Calculated properties

formula & symmetry & functional & result \\
\hline
EuTa₂O₆ & Pnma & r²SCAN & electrons per atom (filled shells, Eu 5d) 0.8; band centre from the valence band top (filled shells, Eu 5d) -6.36 eV; electrons per atom (filled shells, Eu 4f) 6.8; band centre from the valence band top (filled shells, Eu 4f) -0.17 eV; electrons per atom (filled shells, Ta 5d) 2.3; band centre from the valence band top (filled shells, Ta 5d) -7.27 eV \\
PdIBr & P2₁/c & r²SCAN+rVV10 & electrons per atom (filled shells, Pd 4d) 9.0; band centre from the valence band top (filled shells, Pd 4d) -2.14 eV; electrons per atom (filled shells, I 5p) 5.0; band centre from the valence band top (filled shells, I 5p) -2.64 eV; electrons per atom (filled shells, Br 4p) 5.3; band centre from the valence band top (filled shells, Br 4p) -2.78 eV \\